* ScPtGe [#62], (101) facet, top layer Sc₂PtGe, then Pt: r²SCAN surface energy 1.4 J/m²
* 2H-WS₂ [#194], nitrogen-vacancy pair (N_{S}–V_{S}): r²SCAN lowest energy found relative to the nearest pair (charge -1, 4.44 Å apart) 0.06 eV, lowest energy found relative to the nearest pair (charge -1, 4.74 Å apart) 0.09 eV
* Sr₂GaAlSe₅ [#36], selenium vacancy, Wyckoff position 4a (0, 0.28, 0.02): HSE (remark: further charges may be stable) transition level above valence band (+2/0) 1.79 eV, transition level below conduction band (+2/0) 0.48 eV
* La7Mo7O30 [R-3]: r2SCAN+U volume 13 Å³ per atom
* CuScHfS4 [Imma], V on Hf's site: r2SCAN with HSE06 band edges unpaired electrons (charge 0) 1, unpaired electrons (charge -1) 2
* wurtzite GaN, zinc-vacancy pair (Zn_{Ga}–V_{Ga}): HSE (remark: Zn_Ga–v_Ga can rearrange into a lower defect) binding energy (positive if they attract) (Fermi level at mid-gap) -0.09 eV
* GaAl7N8 [Cm], N vacancy, site 4b at 0.15 0.25 0.17: r2SCAN with HSE06 band edges unpaired electrons (charge +3) 0.00, unpaired electrons (charge +2) 1, unpaired electrons (charge +1) 0.00, unpaired electrons (charge 0) 1, unpaired electrons (charge -1) 0.00, unpaired electrons (charge -2) 1
* Ba4B2ON4 [Cmce], Be on B's site: r2SCAN with HSE06 band edges (remark: further charges may be stable) transition level above valence band (0/-1) 1.06 eV, transition level below conduction band (0/-1) 2.95 eV
* C₁₀H₁₂CdN₄O₄ [#2]: r2SCAN+rVV10 with HSE06 band edges p type limit above valence band 1.97 eV
* Ca₄LaO(BO₃)₃ [#8], oxygen vacancy, Wyckoff position 2a (0.17, 0, 0.08): r2SCAN with HSE06 band edges zero phonon line (electron capture at charge +2) 3.17 eV, relaxation energy (electron capture at charge +2) 1.09 eV, mean phonon energy (electron capture at charge +2) 51 meV, lower bound on the Huang Rhys factor (electron capture at charge +2) 21.3, classical barrier to nonradiative capture (electron capture at charge +2) 0.98 eV, emission peak if radiative (electron capture at charge +2) 2.08 eV
* Mg₂NiO₄ [#74], (110) facet, top layer a half layer of Mg, then MgNiO₄: r2SCAN+U outer atoms move out from slab middle (Mg) -0.80 Å
* Ba₂Zn₃As₂O₂ [#139], (103) facet, top layer a half layer of ZnO, then BaZn: r²SCAN outer atoms move out from slab middle (Zn) -0.41 Å, outer atoms move out from slab middle (O) -0.21 Å
* BiSnBS₄ [#4], boron vacancy: r2SCAN+rVV10 with HSE06 band edges transition level above valence band (+1/-1) 0.74 eV, transition level below conduction band (+1/-1) 1.31 eV, transition level above valence band (-1/-3) 1.09 eV, transition level below conduction band (-1/-3) 0.96 eV
* monoclinic ZrO₂ [#14], fluorine-vacancy pair (F_{O}–V_{Zr}): HSE (remark: F_O–v_Zr can rearrange into a lower defect; v_Zr can rearrange into a lower defect) binding energy (positive if they attract) (Fermi level at mid-gap) 1.60 eV, binding energy (positive if they attract) (Fermi level at the conduction band's bottom) 1.47 eV
* Ca₂P₂S₆ [#14], (010) facet, top layer a half layer of S, then a half layer of S and CaP: r²SCAN outer atoms move out from slab middle (S) -0.04 Å
* Ag3P11 [Cm], S on P's site, site 2a at 0.81 0 0.04, in the growth that favours it most: r2SCAN with HSE06 band edges formation energy with Fermi level at valence band top (charge +1) 0.19 eV, formation energy with Fermi level at valence band top (charge 0) 1.12 eV, formation energy with Fermi level at valence band top (charge -1) 2.08 eV
* BaMg₅Bi₄ [#164], substitutional oxygen impurity at the bismuth site, 2d site at (1/3, 2/3, 0.4), at the chemical potential limit minimizing the defect formation energy: r2SCAN+rVV10 with HSE06 band edges formation energy with Fermi level in mid gap 2.22 eV
* Ti₁₀Ga₆C [#162], neutral titanium vacancy, under Ti-rich growth conditions, lattice site 2d (1/3, 2/3, 0.5): r²SCAN unrelaxed formation energy 2.47 eV, change of net moment 1.2 μB
* Ca₂V₃O₈ [#12], (110) facet, top layer O, then O and CaV: r2SCAN+U surface energy 0.9 J/m²
* BaSn₂S₅ [#56], single Ba ↔ Sn site swap, charge: 0: r2SCAN+rVV10 (remark: ends as another defect, in which an exchanged atom lies far from the site that it was given) energy to exchange two nearby atoms 3.36 eV
* Sr₆YAl(BO₃)₆ [#148], oxygen vacancy, Wyckoff site 18f, x = 0.01, y = 0.26, z = 0.2, optimal growth conditions for forming this defect: r2SCAN with HSE06 band edges formation energy with Fermi level in mid gap 1.31 eV
* L21 Fe₂NbAl, (100) facet, top layer a half layer of Fe, then NbAl: r²SCAN outer atoms move out from slab middle (Fe) -0.25 Å
* Ba₃Gd₂O₇ [#139], (105) facet, top layer BaGd₂O₂, then Ba and, on the other side, top layer Ba, then 5 O: r²SCAN mean surface energy 0.71 J/m², mean tensile surface stress averaged over directions 0.2 N/m
* α-quartz GeO₂, interstitial sulfur (Sᵢ) diffusion, q = +2: r²SCAN (remark: this method missed its lab check) migration barrier (in all three dimensions) 1.19 eV
* Nb₆Ni₁₆Si₇ [#225], (100) facet, top layer Nb₄Si₃, then 4 Ni: r²SCAN work function 4.2 eV
* LaMn₂O₅ [#55], (110) facet, top layer Mn, then 2 O, La and 3 O, from the bulk band edges: r2SCAN+U ionization energy 5.1 eV
* SrCa3IrO6 [C2], (11-1) surface, ending in Sr over CaO2, from the bulk band edges: HSE electron affinity 1.9 eV
* Mg3Al14O24 [Cm], Al on Mg's site, site 2a at 0.17 0 0.42, in the growth that favours it most: r2SCAN with HSE06 band edges (remark: further charges may be stable) formation energy with Fermi level at valence band top (charge +1) -4.66 eV, formation energy with Fermi level at valence band top (charge -1) 8.67 eV
* tetradymite-type Bi₂TeSe₂, hydrogen interstitial, at the allowed chemical potentials that minimize its formation energy: r2SCAN+rVV10 with HSE06 band edges formation energy with Fermi level in mid gap 1.15 eV
* wurtzite AlN [#186], lithium-oxygen pair (Li_{Al}–O_{N}): HSE binding energy (positive if they attract) (Li_Al(0) + O_N(+1) → Li_Al–O_N(+1)) 0.97 eV, binding energy (positive if they attract) (Li_Al(-1) + O_N(+1) → Li_Al–O_N(0)) 1.54 eV, binding energy (positive if they attract) (Li_Al(-2) + O_N(+1) → Li_Al–O_N(-1)) 2.12 eV
* Li₂CuO₂ [#71], (103) facet, top layer Li, then O: r²SCAN moment within spheres of topmost atoms (Cu) 0.54 μB
* wurtzite CdS [P63mc], interstitial S: HSE transition level above valence band (+2/+1) 0.42 eV, transition level below conduction band (+2/+1) 1.81 eV, transition level above valence band (+1/0) 0.64 eV, transition level below conduction band (+1/0) 1.59 eV